Simulation summary

1. a-InGaZnO₄ (cooling rate 3 K/ps), O atom (bonded to 1 In and 3 Zn; 3.36 Å from the defect) at an O vacancy (charge 0; the missing O was bonded to 1 Ga and 3 Zn; nearest metals Ga at 1.6 Å, Zn at 1.8 Å, Zn at 1.8 Å, Zn at 3.1 Å and Ga at 3.4 Å): HSE06 on r2SCAN geometries (remark: such values missed their lab check; a learned potential made the glass) oxygen-17 quadrupolar coupling C_Q 3.16 MHz